DFT results

We ran r2SCAN+rVV10 on a loss peak (mostly the C-H stretch of CH bonded to two C and Ru) in the infrared difference spectrum (after less before, reacting groups only, field normal to the surface, 20 cm-1 line width) of the step O-H* + O-Ru(C5H5)* → (O)2Ru* + CpH (earlier: RuCp2 binds at O-H and loses Cp as CpH) on amorphous SiO2 slab bearing 4.1 OH per square nanometer of surface (in-plane cell area of 1.5 nm²) (remark: such values missed their lab check in r2SCAN+rVV10; one small patch, and a learned potential made the glass; the product may have lower forms) and found that its ω_harm is 3205 cm⁻¹.